- gas-phase reaction Mo(NtBu)2(StBu)2 → Mo(NtBu)2(SH)(StBu) + Me2C=CH2: transition-state theory on ωB97M(2)//ωB97M-V (remark: not checked against measurements) base-10 logarithm of the high-pressure limiting rate constant (in s⁻¹) at 200 °C -9.8, base-10 logarithm of the high-pressure limiting rate constant (in s⁻¹) at 300 °C -5.6, base-10 logarithm of the high-pressure limiting rate constant (in s⁻¹) at 400 °C -2.6
- thermal ALD of Mo on Mo(110) using Mo(acac)3 and Si₂H₆, doses: 10 Pa for 2 s then 100 Pa for 10 s, with 5 s purges, acac: acetylacetonate: a mean-field microkinetic model on optB88-vdW//rev-vdW-DF2 (worse than guessing on published processes) (remark: this model missed its lab check; the precursor already loosens a ligand as it lands; the model has no sink for the precursor's carbon, so any that stays limits growth; no growth of Mo, with solid SiO2 favoured; that may be false, as this functional puts deposition too far uphill) net per-cycle Mo growth at 100 °C 0.00 atoms/nm², net per-cycle Mo growth at 200 °C 0.00 atoms/nm², net per-cycle Mo growth at 300 °C 0.00 atoms/nm², net per-cycle Mo growth at 400 °C 0.00 atoms/nm²
- MoH* dissociation to Mo* and H* on the Si-terminated (112) surface of tetragonal MoSi₂: harmonic transition-state theory on optB88-vdW//rev-vdW-DF2 (remark: the same calculation in rev-vdW-DF2 missed its lab check on barriers; the barrier may be too low, as DFT didn't follow the whole path) log10 kf(200 °C) in s⁻¹ 6.0, log10 kf(300 °C) in s⁻¹ 7.3, log10 kf(400 °C) in s⁻¹ 8.2, lg(k_rev/s⁻¹) at 300 °C, site-normalised, unit coverages 6.1
- amorphous In-Zn oxide (In:Zn = 1:3), O atom (bonded to 2 In and 2 Zn; 3.41 Å from the defect) at an O vacancy holding two H (charge +2; as one H on metal and a hydroxyl; the missing O was bonded to 2 In and 2 Zn; nearest metals Zn at 1.8 Å, Zn at 2.3 Å, In at 2.5 Å, In at 2.6 Å and Zn at 2.8 Å): r²SCAN (remark: not checked against measurements; a learned potential made the glass; without the cell's charged background, about 0.2 eV higher per unit of positive charge; with the core hole its sign may differ) ΔEB(O 1s, initial state) with respect to the pristine-film O average 0.17 eV, O 1s BE shift (initial state only, same atom, defective minus pristine) -0.01 eV
- bare Co(0001), surface Co atom (bonded to 9 Co, and to Al of the adsorbate; level with the adsorbate-free surface's top heavy atom; one of 3 alike) beside reacted AlCl3 (split into AlCl (on Co) and 2 × Cl (on Co)), coverage 1.19 per nm²: RPBE ΔSCF on r²SCAN+rVV10 geometries (remark: its lab check passed, but had no case like this; other products may be lower; about the mean of a spin-split line) XPS chemical shift of Co 2p3/2 from the substrate component -0.10 eV
- unsupported (100) nanosheet comprising 6 cationic layers of m-Hf₀.₅Zr₀.₅O₂ (P21/c), alternating Hf/Zr planes, (1×2) surface cell, no adsorbates: HSE06 on r²SCAN+rVV10 geometries (remark: not checked against measurements) surface energy (mean of both faces) 1.71 J/m2, ΔE vs. bulk monoclinic (P21/c) 488.8 meV per cation, magnitude of the vacuum-level step across the film 0.00 eV
- ZrGa₂ in Cmmm, No. 65, crystal structure from r2SCAN, cell edges a, c, b in order of increasing length: HSE06 (ρ₀λ)_a, constant mean free path 14.4 ×10⁻¹⁶ Ω m², ρ₀λ product along b (constant mean free path approximation) 17.7 ×10⁻¹⁶ Ω m², ρ₀λ product along c (constant mean free path approximation) 26.6 ×10⁻¹⁶ Ω m², ρλ (constant λ, from direction-averaged σ) 18.4 ×10⁻¹⁶ Ω m²
- an isolated pair of neutral Ag and Ir atoms, lowest electronic state found, spin-unrestricted: scalar-relativistic MP2 (remark: unlike r2SCAN's) difference between the numbers of majority- and minority-spin electrons at 0.9 Å 0.00, difference between the numbers of majority- and minority-spin electrons at 1.4 Å 0.00, difference between the numbers of majority- and minority-spin electrons at 1.5 Å 0.00, difference between the numbers of majority- and minority-spin electrons at 1.6 Å 0.00
- 4H-SiC:Al (P63mc, [Al] = 1.3×10²¹ cm⁻³, 2.78% of Si sites), ordered neutral h-site dopants, 4 C neighbors, undoped-host lattice (r2SCAN), site sym. 3m, w/o SOC: TASK on r²SCAN geometries (remark: not checked against measurements; another form is close in energy, and other methods may prefer it) band velocity at the Fermi surface normalized to the undoped band's (corrected for the dopant array's band folding) 0.92, Bloch character of the unfolded band at the Fermi energy 80 %, fraction of the band's weight on aluminum at the Fermi surface 3.1 %, band weight on replaced host atom (undoped, at FS) 0.7 %
- pristine m-WO₃(001), ordered monolayer of the alcohol C18H38O (R-OH → RO* + H*, R = octadecyl, H* on a surface anion), Γ = 1.84 molecules nm⁻², 1/cell: optB88-vdW on rev-vdW-DF2 geometries (remark: not checked against measurements; protons moved, so the layer isn't quite the equation's product) average reaction energy per adsorbate (uncoated surface and gas as reference, negative = favourable) -3.18 eV
- gas-phase electron-impact dissociative ionization e + BiF₂ → BiF⁺ + F + 2e: CCSD(T)//ωB97X-D3(BJ) (remark: not checked against measurements) thermochemical reaction threshold ΔE(0 K) 12.13 eV
- rutile tin dioxide, substitutional Pt impurity at the Sn site (Pt_Sn), charge state 0, defect concentration 1×10²⁰ cm⁻³, orientational average: PBEsol (partly with r²SCAN force constants) + T-matrix and Boltzmann transport (remark: the same calculation in r2SCAN missed its lab check) phonon thermal conductivity degradation (T = 300 K) 11 %, defect contribution to the thermal resistivity at 300 K 3.4 m K/kW
- electron-impact fragmentation of PH₂Cl gas into the cation PH₂⁺ and the atomic anion Cl⁻: B2GP-PLYP-D3(BJ)//ωB97X-D3(BJ) (remark: not checked against measurements) thermochemical reaction threshold ΔE(0 K) 9.50 eV
- amorphous In-Ga-Zn oxide (In:Ga:Zn = 1:2:1), O atom (bonded to 2 In and 1 Ga; 2.62 Å from the defect) at an O vacancy holding one H (charge -1; as H on metal; the missing O was bonded to 1 In, 2 Ga and 1 Zn; nearest metals Ga at 1.8 Å, In at 2.0 Å, In at 2.2 Å, Zn at 2.5 Å and In at 3.2 Å): r²SCAN (remark: such values missed their lab check; a learned potential made the glass; the structure isn't a minimum in HSE06; metals trap two of the electrons, and in HSE06 such forms are almost never as stable as charge +1) NQCC C_Q for ¹⁷O 4.67 MHz, EFG tensor asymmetry 0.12
- surface-hydroxylated m-HfO₂(1̄11) (2.3 OH_t and 2.3 OH_br per nm²), Cl atom (in Cl2Hf; bonded to Hf, and to Hf of the surface) of the adsorbed product of the step O-H* + O-HfCl3* → (O)2HfCl2* + HCl (earlier: HfCl4 binds at O-H and loses Cl as HCl), adsorption density 0.76 nm⁻²: PBEsol ΔSCF on r²SCAN+rVV10 geometries (remark: its lab check passed, but had no case like this; the product may have lower forms) binding energy Eb of the chlorine 2p3/2 level with respect to the vacuum level of the surface without adsorbates (calibrated to one measured line) 204.59 eV
- the gas-phase dissociative electron attachment e⁻ + ScCl2Br → ScClBr + Cl⁻: B2GP-PLYP-D3(BJ)//ωB97X-D3(BJ) (remark: not checked against measurements) thermochemical reaction threshold ΔE(0 K) 1.76 eV
- clean Al(111) surface, C atom (in CO; bonded to O, and to Al of the surface) of the adsorbed product of the step Ru(dmbd)(CO)3 → Ru(dmbd)(CO)2* + CO* (dmbd = 2,3-dimethylbutadiene), adsorption density 0.91 nm⁻²: PBEsol ΔSCF on r²SCAN+rVV10 geometries (remark: not checked against measurements; the product may have lower forms) shift in carbon 1s binding energy, after adding the work function of the surface without adsorbates, from that of carbon bonded to oxygen and ruthenium in Ru(dmbd)(CO)₃ vapor -3.15 eV
- clean Ru(0001) surface, reaction Ru(cymene)(chd) → Ru(cymene)* + chd* (Ru(cymene)(chd) = (1,3-cyclohexadiene)(p-cymene)ruthenium), lateral cell area: 1.01 nm²: RPBE//r²SCAN+rVV10 (remark: r2SCAN+rVV10 missed its lab check on barriers; a higher saddle may lie on the way; crowded by its periodic images; the adsorbed molecule has a nearly broken bond) energy barrier with respect to the adsorbed state 0.57 eV
- diamond cubic Si in Fd-3m, Ag on Si's site next to interstitial H, net spin 1 μB at charge -1 and 0 μB at charge -2: DD-r²SCAN + one-dimensional multiphonon theory with HSE06 coupling (remark: this level is far from its measurements; such values missed their lab check badly, and real capture can be far faster) direct NMP electron capture cross section, 300 K, charge state -1 1.8e-18 cm²
- H atom transfer from adsorbed CH₃C(CH₃)CH₃ to the Al-terminated RuAl(100) surface, leaving CH₃C(CH₂)CH₃*: harmonic transition-state theory on optB88-vdW//rev-vdW-DF2 (remark: the same calculation in rev-vdW-DF2 missed its lab check on barriers) log10 kf(200 °C) in s⁻¹ -0.4, log10 kf(300 °C) in s⁻¹ 2.1, log10 kf(400 °C) in s⁻¹ 3.8, lg(k_rev/s⁻¹) at 300 °C, site-normalised, unit coverages 3.9
- amorphous SiO₂ surface with OH at an areal density of 4.1 nm⁻², C atom (in C6H16NSi; bonded to H, N and 2 C; one of 2 alike) of reacted SiH3(NiPr2) (split into C6H16NSi (on O) and H (on Si)), adsorption density 0.69 nm⁻²: r²SCAN ΔSCF on r²SCAN+rVV10 geometries (remark: not checked against measurements; one small patch, and a learned potential made the glass; the surface is metastable, as it has a lower form; other products may be lower) core-level C 1s binding-energy shift (relative to C bonded to H, N and 2 C in gaseous SiH3(NiPr2)) 0.14 eV, initial-state part of the C 1s shift (relative to C bonded to H, N and 2 C in gaseous SiH3(NiPr2)) 0.91 eV, final-state (screening) part of the C 1s shift (relative to C bonded to H, N and 2 C in gaseous SiH3(NiPr2)) -0.77 eV
- amorphous indium gallium zinc oxide with an atomic ratio of In:Ga:Zn = 2:1:3, In atom (bonded to 6 O; 3.60 Å from the defect) at interstitial H (charge -1; as H on metal; nearest metals Zn at 1.6 Å, Zn at 1.9 Å, Zn at 2.8 Å, Zn at 3.0 Å and In at 3.1 Å): LAK on r²SCAN geometries (remark: such values missed their lab check, which had only other elements; a learned potential made the glass; the structure isn't a minimum in HSE06; usually not the lowest form at this charge; the sign means little, as η is near 1) ¹¹⁵In C_Q 301 MHz
- tetragonal (P42/nmc) ZrO₂ with Si on 6.25% of the cation sites, the dopants occupying adjacent cation planes in turn, normal to the c axis of the polar phase, σ = 0, Zr₃₀Si₂O₆₄ supercell: r²SCAN+rVV10 (remark: not checked against measurements) minimum pseudocubic lattice parameter 5.060 angstrom, intermediate axis length of the pseudocubic unit cell 5.068 angstrom, longest pseudocubic axis 5.192 angstrom
- CNH* → NH* + C* on Al/Rh-terminated RhAl(110): RPBE//rev-vdW-DF2 activation energy from the adsorbed reactant 2.25 eV
- amorphous indium gallium zinc oxide with an atomic ratio of In:Ga:Zn = 3:1:2, O atom (bonded to 2 In and 1 Ga at 1.80 to 2.19 Å), melt-quench model no. 3, without defects: r²SCAN (remark: such values missed their lab check; a learned potential made the glass; the sign means little, as η is near 1) NQCC C_Q for ¹⁷O 5.23 MHz, EFG tensor asymmetry 0.91
- CuAu-type In₀.₅Ga₀.₅As, substitutional Ir impurity at the Ga site (Ir_Ga), net spin moment: 1 μB for charge +1, 2 μB for charge 0: r²SCAN (remark: the spin is unsure; one charge would lose its carrier to a band; such energies were too low in their lab check) vertical photoionization energy for electron emission from charge state 0 0.10 eV, classical (Franck-Condon) emission energy for radiative hole capture at charge 0 0.20 eV
- H₂PO₄⁻-promoted Si–O bond hydrolysis of the SiO₂ cluster model Si(OSiH₃)₂F-OSiH₃ in water, associative attack at 1 molar etchant, with 3 more water molecules included explicitly: LC-ωPBE-D3(BJ)/SMD//B3LYP-D4 (remark: this method missed its lab check; in ωB97M-V/SMD it lies below a neighboring minimum, so is no barrier from that side) free energy of the H-transfer transition state TS3 relative to the isolated reactants at 25 °C 35.9 kJ mol⁻¹
- wurtzite Al0.67Sc0.33N with O on 6.25% of the anion sites and compensating vacancies on 2.08% of the cation sites, stress-free, one quasi-random Al31Sc16N45O3 cell: r²SCAN+rVV10 density 3.355 g/cm^3, effective frequency of polar phonons polarised perpendicular to c 610 1/cm, effective IR-active phonon frequency for E ∥ c 485 1/cm
- Cl₂ on the bare (110) surface of rutile TiO₂, molecular adsorption, coverage 0.87 nm⁻²: rev-vdW-DF2//r²SCAN+rVV10 (remark: not checked against measurements; depends on the slab's thickness) electronic adsorption energy ΔE_ads, exothermic negative -0.46 eV
- gaseous MoH2F, name: fluorodihydridomolybdenum: PBE0-D3(BJ)//ωB97X-D3(BJ) (remark: not checked against measurements) first vertical ionization energy 9.14 eV, AIE (cation rearranges) 8.19 eV, vertical EA 0.68 eV, adiabatic electron affinity (EA_a) 1.41 eV, vertical electron detachment energy of the anion 2.12 eV
- GaSb (gallium antimonide), substitutional Cr impurity at the Ga site (Cr_Ga): r²SCAN+rVV10 Bader charge of the Cr atom in charge state 0 0.76 e, Bader charge of the Cr atom in charge state -1 0.69 e
- SiGe (F-43m) with Ga replacing 3.12% of the Si atoms (7.3×10²⁰ cm⁻³), periodically doped ordered alloy, neutral impurities, r2SCAN cell parameters from before doping, excluding SOC: TASK on r²SCAN geometries (remark: not checked against measurements) EF depth below EV (undoped host in the RBA, same hole density p) 0.329 eV, Fermi-level density of states N(EF) for the same number of holes in rigid host bands 3.6e+21 per eV per cm³